Computed values

one sulfur atom incorporated on the nickel sublattice of NiAl at 2.1 Å below the Al/Ni-terminated (110) face by rev-vdW-DF2 (remark: this method missed its lab check on pure metals) => substitution energy (S taken from gaseous H2S minus H2, Ni returned to ferromagnetic solid Ni) 1.71 eV, segregation energy (from the like site 4.2 Å deep, negative if this site is favored) -0.61 eV
o-HfO2 [Pca2_1], Cr substituting for Hf by r2SCAN => unpaired electrons (charge +2) 0.0, unpaired electrons (charge +1) 1, unpaired electrons (charge 0) 2, unpaired electrons (charge -1) 3, unpaired electrons (charge -2) 4, unpaired electrons (charge -4) 4
monoclinic Ga2O3, P substituting for O, charge 0, spin 1/2, on the O site with 3 Ga at a mean 1.91 Å, about Cs symmetry, nucleus: P with 3 Ga at 2.20 to 2.28 Å, part of the defect and with the most spin by r²SCAN on HSE06 geometries (remark: this charge is never the stable one; the isotropic part lacks core polarization) => isotropic ³¹P hyperfine coupling a 446 MHz, axial ³¹P hyperfine coupling b (A∥ = a + 2b) 241 MHz
amorphous In-Ga-Zn oxide (In:Ga:Zn = 1:1:2), In atom (neighbours O at 2.06, 2.07, 2.07 and 2.07 Å; nearest metal Zn at 3.12 Å; 2.58 Å from the defect) at an O vacancy (charge +1; the missing O was bonded to 2 In and 1 Ga; nearest metals In at 2.1 Å, Ga at 2.5 Å, In at 2.6 Å, Zn at 3.1 Å and In at 4.0 Å) by LAK on r²SCAN geometries (remark: a learned potential made the glass; this form is never the stable one in HSE06) => net s spin on the atom (in its PAW sphere) 0.004 electrons, net p spin on the atom (in its PAW sphere) 0.005 electrons, net d spin on the atom (in its PAW sphere) 0.007 electrons
CsCl-type RuAl(110) / 4 atomic planes of bcc Mo(110) / CsCl-type RuAl(110) junction, lowest layer listed first, matched at 2:4:2 surface cells, strain within 3.5%, close-packed rows parallel by LAK + Landauer transport (remark: the same calculation in r2SCAN missed its lab check on sharp joins of pure metals; an idealized interface) => specific resistance 5.89 fΩ m², mean electron reflection probability 88.6 %, Landauer conductance per area 0.1504 ×10¹⁵ S/m²
amorphous In-Ga-Zn-O (In:Ga:Zn = 2:1:1), O atom (bonded to 3 In and 1 Ga; 2.76 Å from the defect) at interstitial H (charge +1; as a hydroxyl; nearest metals Zn at 2.3 Å, In at 2.6 Å, In at 2.7 Å, In at 2.9 Å and In at 2.9 Å) by LAK on r²SCAN geometries (remark: such values missed their lab check; a learned potential made the glass) => quadrupole coupling C_Q of ¹⁷O -2.21 MHz
amorphous oxide of In and Zn in the atomic ratio 1:3, Zn atom (bonded to 4 O at 1.92 to 2.05 Å), defect-free, melt-quenched sample 1 by LAK on r²SCAN geometries (remark: such values missed their lab check; a learned potential made the glass) => quadrupole coupling C_Q of ⁶⁷Zn 17.5 MHz
amorphous In-Ga-Zn oxide (In:Ga:Zn = 4:2:3), Zn atom (bonded to 5 O at 1.95 to 2.45 Å), defect-free, quenched sample 3 by r2SCAN (remark: such values missed their lab check; a learned potential made the glass) => quadrupole coupling C_Q of ⁶⁷Zn 16.3 MHz, field-gradient asymmetry η 0.74
Ti(NMe2)4 adsorbed on bare InP(110), coverage 0.68 × 10¹⁴ cm⁻², molecular state by ωB97M-V//r²SCAN+rVV10 (remark: the same calculation in r2SCAN+rVV10 missed its lab check) => adsorption energy (negative if bound) -1.70 eV
bare Al(111), band of the Mo-O stretch of O bonded to Mo (one mode per cell) at the reacting site after the step MoOCl4 → MoOCl3* + Cl*, 1.1 nm² cell by rev-vdW-DF2 (remark: such values missed their lab check in r2SCAN+rVV10; the product may have lower forms) => harmonic wavenumber 952 cm-1
amorphous Al2O3 with 7.2 OH per nm², reaction O-[C4H12NSi]* + MoCl5 → O-MoCl4* + [C4H12NSi]Cl at a full inhibitor layer of bis(dimethylamino)dimethylsilane (bound by SiMe2(NMe2)2 + H* → SiC4H12N* + C2H7N; 1.8 per nm²), less one molecule per cell,, 1.11 nm² cell by optB88-vdW//r²SCAN+rVV10 (remark: not checked against measurements; an unconfirmed saddle; one patch of a glass that a learned potential made; other bonds change too; the slab has a lower form) => transition-state energy (relative to the separated reactants) -1.02 eV, activation barrier (from the adsorbed state) 0.72 eV
F in place of one Ti atom 2.2 Å below the TiN(100) surface, F relaxes off the site by RPBE on rescaled rev-vdW-DF2 geometries (remark: the same calculation in rev-vdW-DF2 missed its lab check on pure metals; metastable, as a structure with a displaced host atom lies lower; reference state: run without spin, though it may be magnetic) => segregation energy (from the like site 4.2 Å deep, negative if this site is favored) -0.72 eV
pristine molybdenum (110) substrate, surface Mo atom (bonded to 10 Mo, and to C of the adsorbate; level with the adsorbate-free surface's top heavy atom) beside the adsorbed product of the step Ru(dmbd)(CO)3 → Ru(dmbd)(CO)2* + CO* (dmbd = 2,3-dimethylbutadiene), coverage = 0.89/nm2 by RPBE ΔSCF on r²SCAN+rVV10 geometries (remark: its lab check passed, but had no case like this; the product may have lower forms) => core-level Mo 3d5/2 binding energy (from the Fermi level, calibrated to one measured line) 227.73 eV, core-level Mo 3d5/2 binding-energy shift (relative to the substrate's own line) -0.16 eV
parallel bilayer van der Waals heterostructure of PtSe2 on HfSe2 undergoing interlayer sliding from AbC AbC to AbC BcA, registry given bottom first, anions in caps, strained to a shared lattice constant a by r²SCAN+rVV10 (remark: not checked against measurements) => lattice constant 3.716 Å, biaxial strain of the HfSe2 layer -0.86 %, biaxial strain of the PtSe2 layer 0.78 %, change in the electrostatic potential step (vacuum above minus below) 33.9 mV, switchable 2D polarization (half the magnitude of the change in the vertical dipole per area) 0.150 pC/m, interlayer binding energy (in AbC AbC stacking) 18.78 meV/Å²
amorphous Cu50Zr50, nspin = 1 by RPBE on rescaled r²SCAN cells (remark: not checked against measurements; a learned potential made the glass) => density 7.07 g/cm³
orthorhombic Pbca (antipolar) Hf0.5Zr0.5O2 doped with Sc at a 6.25% cation-site fraction and O-deficient through 1.56% compensating and 1.56% uncompensated O-site vacancies, 0 GPa, Hf15Zr15Sc2O62 quasirandom supercell, single configuration by LDA (remark: not checked against measurements) => energy relative to the polar Pca21 phase -15.1 meV per formula unit
a 4-layer stack of H-MoTe2 in AbA BcB CbC AcA stacking, sites lettered from the bottom, anions in capitals by rev-vdW-DF2 (remark: not checked against measurements) => lattice constant (fixed at the lone layer's) 3.523 Å, interlayer binding energy (per interface) 23.21 meV/Å², electrostatic potential step (vacuum above minus below) 0.0 mV, out-of-plane 2D polarization (positive upward) 0.000 pC/m
gas-phase dissociative ionization e⁻ + InMe2(PH3) → InMe(PH3) + CH3⁺ + 2 e⁻ by ωB97M-V//ωB97X-D3(BJ) (remark: not checked against measurements) => thermochemical threshold energy at 0 K 10.93 eV
elementary step Al(CH3CH(CH2)CH3)(Cp)* → Al(CH3CH(CH2)CH3)* + (Cp)* on the mixed Al/Co termination of CoAl(110) by harmonic transition-state theory on RPBE//rev-vdW-DF2 (remark: the program warned about an electronic state) => log10 of the forward rate constant in s⁻¹ (200 °C) 9.9, log10 of the forward rate constant in s⁻¹ (300 °C) 10.5, log10 of the forward rate constant in s⁻¹ (400 °C) 10.9
post-reactive complex in the gas-phase reaction of IrCl(CO)3 with CH3OH to give Ir(CH3O)(CO)3 and HCl, 2S+1 = 1 by ωB97X-D3(BJ) => H-Cl distance (bond that the reaction forms) 1.75 Å, H-Cl Mayer bond order (bond that the reaction forms) 0.37
Si, N at a substitutional site complexed with N at a substitutional site, lowest-energy configuration for each charge state by DD-r²SCAN => lowest principal value of the elastic dipole (positive if it expands the crystal) (charge 0) -35.5 eV, middle principal value of the elastic dipole (positive if it expands the crystal) (charge 0) -35.5 eV, highest principal value of the elastic dipole (positive if it expands the crystal) (charge 0) -2.5 eV
polar orthorhombic (Pca21) HfO2 with Ca on 3.12% of the cation sites and compensating vacancies on 1.56% of the O sites, (001) film under +2% biaxial strain, one quasirandom Hf31CaO63 supercell, lowest of the unconstrained polarization-reversal paths found, 32 f.u. reversed by r²SCAN+rVV10 => volume per cation site (at the transition state) 34.38 Å³, calculated band gap (at the transition state) 4.2 eV
t-phase ZrO2 (space group P42/nmc) with 6.25 cation% Ba and 6.25 cation% W, 0 GPa, Zr28Ba2W2O64 quasirandom supercell, single configuration by LDA (remark: not checked against measurements; the tetragonal cell is distorted, and is tetragonal only on average) => shortest edge of the pseudocubic cell 5.087 Å, middle edge of the pseudocubic cell 5.118 Å, longest edge of the pseudocubic cell 5.158 Å
ZnO (zinc oxide), N substituting for O complexed with a native Zn interstitial, charge +2, spin 1/2, about C1 symmetry, nucleus: Zn with 3 O at 1.91 to 2.00 Å and 1 N at 2.20 Å, 2.2 Å from the atom with the most spin by r²SCAN on HSE06 geometries => quadrupole coupling eQVzz/h of ⁶⁷Zn 29.1 MHz, net spin on the atom (in its Voronoi cell) 0.028 electrons
thermal ALD of Rh on Rh(111) from RhF6, then N2H4, doses: 10 Pa for 2 s then 100 Pa for 10 s, with 5 s purges by a mean-field microkinetic model on optB88-vdW//rev-vdW-DF2 (worse than guessing on published processes) (remark: this model missed its lab check; saturation is unsure, as dense layers rebuild the surface; the window has gaps; near this end, the cycles swing, perhaps falsely, and their mean is taken) => lowest temperature of the ALD window (scanned from 50 to 400 °C) 100 °C
F dopant at the O site of amorphous In-Zn-O with cation ratio In:Zn = 1:1, O site, d(O–Zn) = 1.92, 1.96, 2.04 Å and d(O–In) = 2.21 Å in the defect-free cell by DD-PBE0 (remark: a learned potential made the glass; not checked against measurements; one site in one model; includes a lasting rearrangement of the glass) => reaction energy of filling the O vacancy (negative if favourable) (from ½F2, charge 0 when empty and +1 when filled, Fermi level at the conduction band minimum) -4.62 eV, reaction energy of filling the O vacancy (negative if favourable) (from ½F2, charge +2 when empty and +1 when filled, Fermi level at the conduction band minimum) -4.36 eV
amorphous InGaZnO4, Zn atom (bonded to 4 O; 3.95 Å from the defect) at interstitial H (charge -1; as a hydroxyl; nearest metals Zn at 2.4 Å, Ga at 2.6 Å, In at 2.6 Å, In at 2.9 Å and Zn at 3.2 Å) by r2SCAN (remark: such values missed their lab check; a learned potential made the glass; it may ionize in a larger cell; metals trap two of the electrons, and in HSE06 such forms are almost never as stable as charge +1; includes a lasting rearrangement of the glass; the sign means little, as η is near 1) => quadrupole coupling C_Q of ⁶⁷Zn 20.3 MHz, field-gradient asymmetry η 0.90
aqueous [SiF5(H2O)]⁻, octahedral, singlet by B3LYP-D4/C-PCM with no outer waters => O-H bond length of the most positive H 0.973 Å, zero-point energy 102.2 kJ/mol, coordination number of Si 6
capacitor at V = 0 (film: wurtzite AlN (0001), both electrodes: CoSi2 (111) with Si termination), 8 cation planes thick, fluorite-type CoSi2 strained to fit the film, abrupt single-domain model, planes counted from the interface that the polarization points away from by r²SCAN+rVV10 (remark: not checked against measurements; an electrode reconstructed) => mean cation Bader charge in cation plane 1 2.40 e, mean cation Bader charge in cation plane 2 2.40 e, mean cation Bader charge in cation plane 3 2.40 e, mean cation Bader charge in cation plane 4 2.40 e, mean cation Bader charge in cation plane 5 2.40 e, mean cation Bader charge in cation plane 6 2.40 e
Ti-substituted Pca2₁ Hf0.5Zr0.5O2, 6.25% of cation sites, epitaxially strained to the (001) plane of the polar phase at -3% biaxial strain, in its own lowest-energy orientation, single Hf15Zr15Ti2O64 SQS by HSE06 on r²SCAN+rVV10 geometries (remark: not checked against measurements) => energy relative to the polar Pca21 film -64.7 meV per formula unit
Mo at the coincidence interface of Ru(0001) with Ti(0001), one solute atom per 1.01 nm², matched at 16:13 surface cells, rotated by 13.9°, Ti strained by 2.2% and 2.2% by r2SCAN (remark: this method missed its lab check; an idealized interface, with no sites tried inside the Ti; the conductor would break within itself first) => Rice-Wang change in the work of separation per solute atom (negative if embrittling) (solute on the Ru fracture surface) -0.33 eV, change in the work of separation per area (solute on the Ru fracture surface) -0.05 J/m²
(Be, Hf)-codoped w-AlN with Be on 12.5% and Hf on 12.5% of cation sites, 0 GPa, Al36Be6Hf6N48 quasirandom supercell, single configuration by PBEsol (remark: the same calculation in r2SCAN+rVV10 missed its lab check; linear only in small fields) => electromechanical coupling kt² 16.0 %